Simulation summary

TaSe3 (tantalum triselenide) (No. 11), (10-1) facet
functional: r²SCAN+rVV10
vacuum work function: 5.22 eV

(11-21)-oriented Mo2AlSi3 surface (No. 151)
functional: r2SCAN
surface energy: 2.27 J/m²

(110)-oriented MgNi2V2O8 surface (No. 64)
functional: r2SCAN
surface energy: 1.08 J/m²

Cr3Tc2C4 (R3m), (10-14) surface, no spin
functional: r2SCAN
surface energy: 3.01 J/m²

LuAgMgTe3 (No. 160), temperature: 600, bands: hse06, carriers: electrons, doping: 19
functional: strained cells' levels (r²SCAN, without spin-orbit coupling)
electron DP constant: 0.8 eV

LiTlS (No. 129), temperature: 900, bands: hse06, doping: 19
functional: r²SCAN's bands fitted to HSE06's (with spin-orbit coupling)
Eg used (HSE06+SOC, < 0 for band overlap): 1.46 eV

Ni3Be2Zn (No. 123)
functional: r2SCAN
volumetric mass density: 7.46 g cm⁻³
decomposition energy (negative if stable): 2 meV per atom
energy of cohesion: 4.23 eV per atom
total DOS at the Fermi energy: 0.29 per eV per atom

LT-hafnium molybdate
functional: r²SCAN+rVV10
volumetric mass density: 4.25 g cm⁻³
decomposition energy (negative if stable): 38 meV per atom
energy of cohesion: 6.31 eV per atom

ordered Ge0.5Si0.5N (No. 156)
functional: TASK
theoretical difference between the minimum direct gap and the fundamental gap with the TASK functional: 1.24 eV

AgCuIn2Te4 (No. 121), element: Cu
functional: r²SCAN+rVV10, harmonic
r2SCAN frequency of the lowest optical mode at Γ (negative values denote imaginary frequencies): 35 1/cm
r2SCAN maximum zone-center phonon frequency without the nonanalytic correction: 179 1/cm
r2SCAN frequency of the softest cell-doubling mode (imaginary shown as negative): 27 1/cm
r2SCAN most negative phonon frequency (0 if no imaginary modes): 0 1/cm
highest lattice vibrational frequency from the r2SCAN meta-GGA: 190 1/cm
phonon DOS centroid (r2SCAN): 110 1/cm

Sm3Si6N11 (No. 100)
functional: an optimally tuned hybrid (PBE-based)
remark: 4f levels left out
theoretical Eg^dir − Eg (optimally tuned hybrid): 0.01 eV
tuned SR EXX fraction: 25.6 %
Wannier function spread (tuning orbital): 1.41 Å²

Cu2Al2TeSe3 (C2)
functional: HSE06
cell volume per atom: 23.3 Å3/atom

BC20BrF14 (No. 2)
functional: r²SCAN+D4
volumetric mass density: 2.16 g cm⁻³
decomposition energy (negative if stable): 419 meV per atom

Pb2AsS (R-3m)
functional: r²SCAN+rVV10
cell volume per atom: 25.9 Å3/atom

(011)-oriented BaBi4Sn4O15 surface (No. 36)
functional: r2SCAN
surface energy: 0.81 J/m²

GaN5 (Cm)
functional: r²SCAN with independent particles and HSE06's gap, at 589 nm
double refraction at 589 nm (if that is longer than the direct-gap wavelength): 0.322
refractive index at 589 nm (for photon energies below the direct gap): 1.82